Computed values

Ru(0001), with a quarter layer of O in hcp hollows (2×2), surface Ru atom (bonded to 9 Ru, and to N of the adsorbate; 1.2 Å below the adsorbate-free surface's top heavy atom) beside the adsorbed product of the step N2H4 → NHNH2* + H* (N2H4 dissociates at a bond to H), coverage 0.99 per nm² by r2SCAN ΔSCF on r2SCAN+rVV10 geometries (remark: the product may have lower forms) → BE(Ru 3d5/2) relative to the Fermi edge with single-line experimental calibration 279.66 eV, binding energy offset of the ruthenium 3d5/2 photoemission peak from the substrate's own peak -0.33 eV, initial-state component of the Ru 3d5/2 binding energy shift with respect to the substrate line -0.32 eV, final-state contribution to the Ru 3d5/2 core-level shift relative to the substrate peak -0.01 eV
methylated amorphous SiO2 (a model of SiOCH), with 2.8 Si-CH3 and 1.4 OH per nm², reaction butanal → C4H8O(CH3)* (in which the surface's Si-C bond parts, with what it took from the surface in brackets), 1.45 nm² cell, gas at 10 Pa by transition-state theory on HSE06-D3(BJ)//r2SCAN+rVV10 (remark: r2SCAN+rVV10 missed its lab check on sticking probabilities; one patch of a glass that a learned potential made; the slab may have a lower form; with estimated vibrations) → log10 of the first-order rate constant for reaction of the adsorbed species, in s⁻¹, at 250 °C -15.2